Computed values

We ran HSE06 on r2SCAN geometries on an La atom inserted into amorphous SiOCN containing 11% H (charge state +2, EF at midgap, averaged over the lowest-energy site of each cell) (remark: not checked against measurements; the glass is a bond-switching model; charge or spin leaves the guest in some cells) and found that its E_sol (ref. free La atom) is -4.01 eV. When the etch step (*O)3SiF + MeOH(g) → (*O)2SiF(OCH3) + *OH (MeOH breaking the Si-O back bond) on hydroxylated α-cristobalite SiO2(101) (4.9 OH/nm², single silanols) (1.63 nm² surface cell) is calculated with transition-state theory on HSE06-D3(BJ)//r2SCAN+rVV10 with a ωB97M-V cluster correction (remark: r2SCAN+rVV10 missed its lab check on barriers; a higher saddle may lie on the way), the decadic logarithm of the barrier-crossing frequency per vacant site in s⁻¹ from the gas at 1 Torr and 250 °C is -7.4, the decadic logarithm of the barrier-crossing frequency per vacant site in s⁻¹ from the gas at 1 Torr and 600 °C is -3.7, the common logarithm of the rate coefficient in s⁻¹ for crossing the barrier from the adsorbed state at 25 °C is -14.1, the common logarithm of the rate coefficient in s⁻¹ for crossing the barrier from the adsorbed state at 250 °C is -2.8 and the common logarithm of the rate coefficient in s⁻¹ for crossing the barrier from the adsorbed state at 600 °C is 3.1.